When FeNi2Ge [Fm-3m] is calculated with optB88-vdW, the calculated band gap is 0.00 eV.
When YSc2N [R-3m, no. 166] is calculated with GGA-PBEsol, the resistivity times mean free path, ρλ (mean over directions) is 17.46 10⁻¹⁶ Ω m², the resistivity times mean free path, ρλ (in the basal plane) is 16.61 10⁻¹⁶ Ω m², the resistivity times mean free path, ρλ (along c) is 19.46 10⁻¹⁶ Ω m², the Poisson's ratio (Hill average) is 0.287, the longitudinal speed of sound in a polycrystal is 5.427 km/s and the transverse speed of sound in a polycrystal is 2.964 km/s.